{"formula": "Ba2Sr2O3", "sg": "Cmm2, orthorhombic", "xc": "DFT (PBEsol)", "bulk elastic modulus [GPa]": 39}